Computed values

HSE06 predicts that the In_Al defect in BeGaAlSe₄ (space group I4̄, no. 82) (1 in 8) has a calculated largest gap near EF of 2.637 eV and a calculated highest occupied to lowest unoccupied eigenvalue gap of 2.637 eV.